Crystal, Symmetry, Theory, Remark, Result
1L-tungsten disulfide/1L-molybdenum ditelluride, -, r²SCAN+rVV10 with HSE06 band edges, -, conduction band step from MoTe2 to WS2 -0.0616 eV
CdITe, "C2/m, monoclinic", HSE06, -, "Nv*K* (electrons, HSE06) 2.2; HSE06 electron effective mass along the lightest direction 0.16 m0; largest principal electron effective mass (HSE06) 0.47 m0; smallest HSE06-calculated vertical energy difference between the electron band and the next band near the CB edge 1.03 eV; assured electron Fermi-surface complexity factor Nv*K* at the HSE06 level 2.2; assured electron DOS mass mde calculated with the HSE06 hybrid functional 0.48 m0"
cubic iron rhodium (100) deposited on titanium dioxide (100) (P42/mnm), -, r²SCAN+rVV10, -, shortest interfacial contact distance 1.97 angstrom; interface dipole -1.78 eV
α-Pt2Si(112) deposited on monoclinic Cu2SiSe3(010), -, r²SCAN+rVV10, this method failed a lab check: work of separation, work of separation (WoS) 1.48 J m⁻²
Fm-3m Cs2TeCl6(100) on P41212 SiO2(001), -, r²SCAN+rVV10 with HSE06 band edges, -, valence band step from SiO2 to Cs2TeCl6 3.37 eV; conduction band step from SiO2 to Cs2TeCl6 -0.999 eV
C15 YPt2(100) deposited on orthorhombic Pd3Te2(010), -, r²SCAN+rVV10, -, work of separation (WoS) 3.06 J m⁻²; shortest interfacial contact distance 2.66 angstrom; contact potential Vc -2.12 eV
tetragonal Mo5Ge3(101) deposited on marcasite-type copper diselenide (010), -, r²SCAN+rVV10, -, work of separation (WoS) 2.79 J m⁻²; shortest interfacial contact distance 2.46 angstrom; contact potential Vc -0.889 eV
platinum(111)/lanthanum oxyorthosilicate (−101) interface, -, r²SCAN+rVV10, -, interface spacing 2.05 angstrom
MoSe2 on WSSe, -, r²SCAN+rVV10 with HSE06 band edges, this method failed a lab check: barrier for holes, valence band step from MoSe2 to WSSe 0.385 eV
monoclinic lanthanum disilicate (011) deposited on orthorhombic AlGaN2(100) [wurtzite (11-20)], -, r²SCAN+rVV10, -, work of separation (WoS) 1.51 J m⁻²; shortest interfacial contact distance 1.88 angstrom; interface dipole -3.26 eV
"P42/nmc HfO2(100) on C2/c BiVO4(010), fit 2", -, r²SCAN+rVV10, -, work of separation (WoS) 1.09 J m⁻²; shortest interfacial contact distance 2.12 angstrom; interface dipole -0.799 eV
Ga6NbZr, "P4/mmm, tetragonal", r²SCAN, -, mean atomic volume 16.4 Å3/atom
β-Al1.25In0.25Ga0.5O3/β-Ga1.25Al0.75O3 heterostructure on β-Ga1.25Al0.75O3(001), -, a dielectric-dependent hybrid+SOC, -, conduction band step from β-Al1.25In0.25Ga0.5O3 to β-Ga1.25Al0.75O3 0.0253 eV; calculated band gap Eg of β-Al1.25In0.25Ga0.5O3 6.04 eV; calculated band gap Eg of β-Ga1.25Al0.75O3 5.94 eV
η′-Cu6Sn5(110) deposited on rock-salt lithium hydride (100), -, r²SCAN+rVV10, this method failed a lab check: work of separation, work of separation (WoS) 0.753 J m⁻²
trigonal praseodymium(III) oxide (01-11) deposited on trigonal silica(10-10), -, r²SCAN+rVV10, -, shortest interfacial contact distance 1.59 angstrom
monazite neodymium phosphate (011) deposited on tetragonal copper gallium sulfide (101), -, r²SCAN+rVV10, -, work of separation (WoS) 0.668 J m⁻²; shortest interfacial contact distance 1.94 angstrom; interface dipole -0.731 eV